Simulation summary

1. β-Si3N4 (10-10) surface without adsorbates, surface N atom (bonded to H and 2 Si; 0.1 Å below the adsorbate-free surface's top heavy atom) beside reacted HF (split into F (on Si) and H (on N)), at a coverage of 0.76/nm²: HSE06 ΔSCF on r2SCAN+rVV10 geometries (remark: its lab check passed, but had no case like this; other products may be lower) N 1s XPS peak position on a binding-energy scale zeroed at the adsorbate-free surface's vacuum level and calibrated with one measured line 403.45 eV, N 1s core-level shift with respect to the substrate line -0.14 eV
2. Mo(110)-(2×1) with 0.5 ML of O in threefold hollow sites, N atom (in NH2; bonded to 2 H, and to 2 Mo of the surface) of the adsorbed product of the step NH3 → NH2* + H* (NH3 dissociates at a bond to H), at a coverage of 0.89/nm²: r2SCAN ΔSCF on r2SCAN+rVV10 geometries (remark: the product may have lower forms) nitrogen 1s electron binding energy below the Fermi level after calibration against a single experimental peak 397.98 eV
3. AlN(10-10) (clean surface), surface N atom (bonded to 3 Al, and to B of the adsorbate; level with the adsorbate-free surface's top heavy atom) beside reacted BCl3 (split into BCl2 (on Al and N) and Cl (on Al)), at a coverage of 1.08/nm²: r2SCAN ΔSCF on r2SCAN+rVV10 geometries (remark: its lab check passed, but had no case like this; other products may be lower) N 1s XPS peak position on a binding-energy scale zeroed at the adsorbate-free surface's vacuum level and calibrated with one measured line 402.90 eV, N 1s core-level shift with respect to the substrate line 1.80 eV, N 1s XPS shift due to initial-state effects, measured from the substrate's own peak 1.36 eV, N 1s final-state shift vs. the substrate line 0.44 eV
4. amorphous SiO2 with 4.1 OH per nm², N atom (bonded to 2 C and Al) of intact adsorbed Al(NMe2)3, coverage 0.69 per nm²: r2SCAN ΔSCF on r2SCAN+rVV10 geometries (remark: its lab check passed, but had no case like this; one small patch, and a learned potential made the glass; the surface is metastable, as it has a lower form; at best metastable, as a reacted form is lower) N 1s XPS peak position on a binding-energy scale zeroed at the adsorbate-free surface's vacuum level and calibrated with one measured line 403.30 eV
5. bare m-ZrO2(-111) surface, N atom (in C2H6N; bonded to 2 C, and to Zr of the surface) of reacted Zr(NMe2)4 (split into C6H18N3Zr (on O and Zr) and C2H6N (on Zr)), at a coverage of 0.75/nm²: PBEsol ΔSCF on r2SCAN+rVV10 geometries (remark: its lab check passed, but had no case like this; other products may be lower) N 1s XPS peak position on a binding-energy scale zeroed at the adsorbate-free surface's vacuum level and calibrated with one measured line 402.39 eV
6. bare Ru(0001), N atom (in C4H12N2Si; bonded to 2 C and Si) of reacted SiH2(NMe2)2 (split into C4H13N2Si (on Ru) and H (on Ru)), coverage 0.99 per nm²: r2SCAN ΔSCF on r2SCAN+rVV10 geometries (remark: its lab check passed, but had no case like this; other products may be lower) nitrogen 1s electron binding energy below the Fermi level after calibration against a single experimental peak 398.18 eV
7. OH-terminated m-HfO2(-111) (terminal OH: 2.3 nm⁻², bridging OH: 2.3 nm⁻²), N atom (in C6H18N3Zr; bonded to 2 C and Zr) of reacted Zr(NMe2)4 (split into C6H18N3Zr (on Hf and O) and C2H7N (with H from the slab, with no bond to the surface)), at a coverage of 0.76/nm²: r2SCAN ΔSCF on r2SCAN+rVV10 geometries (remark: its lab check passed, but had no case like this; other products may be lower) N 1s XPS peak position on a binding-energy scale zeroed at the adsorbate-free surface's vacuum level and calibrated with one measured line 402.63 eV
8. clean Si(100)-p(2×2) surface with asymmetric dimers, N atom (in C9H24HfN3; bonded to 2 C and Hf; one of 2 alike) of the adsorbed product of the step Hf(NEtMe)4 → Hf(NEtMe)3* + NEtMe*, at a coverage of 0.85/nm²: HSE06 ΔSCF on r2SCAN+rVV10 geometries (remark: its lab check passed, but had no case like this; the product may have lower forms) N 1s XPS peak position on a binding-energy scale zeroed at the adsorbate-free surface's vacuum level and calibrated with one measured line 403.47 eV
9. bare Al(111), N atom (bonded to 2 C, and to Al of the surface) of intact adsorbed pyridine, coverage 0.91 per nm²: PBEsol ΔSCF on r2SCAN+rVV10 geometries (remark: its lab check passed, but had no case like this) nitrogen 1s electron binding energy below the Fermi level after calibration against a single experimental peak 399.45 eV
10. TiN(100) (clean surface), surface N atom (bonded to 5 Ti, and to N of the adsorbate; level with the adsorbate-free surface's top heavy atom) beside reacted NF3 (split into N (on N and Ti) and 3 × F (on Ti)), at a coverage of 0.86/nm²: PBEsol ΔSCF on r2SCAN+rVV10 geometries (remark: its lab check passed, but had no case like this; other products may be lower) nitrogen 1s electron binding energy below the Fermi level after calibration against a single experimental peak 398.47 eV, N 1s core-level shift with respect to the substrate line 1.04 eV
11. gaseous tetrakis(ethylmethylamido)titanium (Ti(NEtMe)4), N atom (bonded to 2 C and Ti; one of 4 alike), isolated molecular species: PBEsol ΔSCF on r2SCAN+rVV10 geometries nitrogen 1s ionisation energy referred to the vacuum level and calibrated against one measured line 402.78 eV, EB(N 1s) − EB(N 1s of N bonded to 3 H in gas-phase NH3) -2.74 eV